Simulation summary

1. Mn2Al2Ge (C2/m), (101) surface: r2SCAN E_vac − E_F 4.36 eV
2. Al4Ir3Mn (Pmmm, no. 47), (112) surface plane: r2SCAN E_vac − E_F 4.89 eV
3. C14 Al2Zr, (11-20) surface plane: r2SCAN E_vac − E_F 4.28 eV
4. Co2Fe3 (I4/mmm, no. 139), (112) surface plane: r2SCAN E_vac − E_F 4.35 eV
5. BaPd2As2 (P4/mmm), (001) surface: r2SCAN E_vac − E_F 1.97 eV
6. In4La9 (I4/m, no. 87), (210) surface plane: r2SCAN E_vac − E_F 2.91 eV
7. Pr2Al2Ge (Cmcm), (010) surface: r2SCAN E_vac − E_F 2.26 eV
8. Al5Cu6 (Cmmm, no. 65), (132) surface plane: r2SCAN E_vac − E_F 4.65 eV
9. AlZn3Pt4 (I4/mmm, no. 139), (112) surface plane: r2SCAN E_vac − E_F 4.56 eV
10. V2NbC2 (R-3m, no. 166), (01-15) surface plane: r2SCAN E_vac − E_F 4.14 eV
11. MoWNb (Fmm2, no. 42), (010) surface plane: r2SCAN E_vac − E_F 4.61 eV
12. Pd13Si2 (P-1, no. 2), (012) surface plane: r2SCAN E_vac − E_F 4.84 eV